Ba3IrO6 (P4/mnc)
functional: DFT-r2SCAN
remark: has imaginary modes; without LO-TO splitting
highest optical phonon frequency at Γ: 733 cm-1

jarlite-type Na2Sr7Al6F34
functional: DFT-r2SCAN
centre of the most intense infrared absorption band: 589 cm-1
IIR of the strongest band: 1951 km/mol
total IR intensity: 13270 km/mol
maximum polar LO phonon wavenumber: 715 cm-1